Mg2CdTe3 in Cc, In(Cd) defect, in the growth regime where the defect forms most readily / r2SCAN+rVV10 with HSE06 band edges / formation energy in the +1 charge state with the Fermi level at the valence band maximum: -1.12 eV / formation energy in the -1 charge state with the Fermi level at the valence band maximum: 3.16 eV
AgCd2AlTe4(110) in I-42m, Te termination above 2 Cd, from the bulk band edges / r2SCAN+rVV10 / EA: 4.08 eV
HfZrO4 in Pc, Ta on Hf's site next to a vacancy of O, an ordered alloy / PBE0 (remark: some electrons of Ta_Hf–v_O(-5) may be the host's own; Ta_Hf–v_O(-5) may not be converged; some electrons of Ta_Hf(-3) may be the host's own) / pairing energy (positive means attraction) for Ta(Hf)³⁻ + Va(O)²⁻ → (Ta(Hf)-Va(O))⁵⁻: 0.57 eV
SrSn0.25Zr0.75O3 in I4/mcm, chemically disordered alloy / r²SCAN (remark: The cell didn't keep the structure that is given, since the atoms of one kind of site moved 0.35 Å together, so its values are those of a distorted form) / ΔEf: -3.32 eV per atom
rhombohedral dibismuth tritelluride(01-111), Te (out of BiTe) termination above Bi (out of BiTe) and Te, from the bulk band edges / r2SCAN+rVV10 / valence band maximum below the vacuum level: 5.01 eV; vs observed: Bi2Te3 (R-3m): ionisation energy = 5.3 eV (photoemission threshold)
β-anhydrous magnesium sulfate(100), O termination above S and 3 O / r²SCAN / E − E_VBM of occupied surface states: 1.47 eV / empty surface state depth below EC: 0.39 eV / scalar surface stress ½ Tr f (positive if tensile): 0.3 N/m
B-Nb2O5 in C2/c, Cr on Nb's site / r2SCAN with HSE06 band edges / free-to-bound emission linewidth at 300 K (hole capture in charge state -1): 0.61 eV
Sr3In(BO3)3(11-20) in R-3, SrO termination above Sr / r²SCAN / shift of the outer Sr atoms toward the vacuum, relative to the slab midplane: -0.20 Å / shift of the outer O atoms toward the vacuum, relative to the slab midplane: -0.01 Å